compound  symmetry  method  remark  Ba₂Ag₂Se₃–Sr₂Ag₂Se₃ mixing energy (C2/m endmembers as reference) [meV atom⁻¹]
Ag4 Ba1 Se6 Sr3  Cm, no. 8  HISS+SOC  doubtful: it includes the strain energy of another functional's geometry  -7.985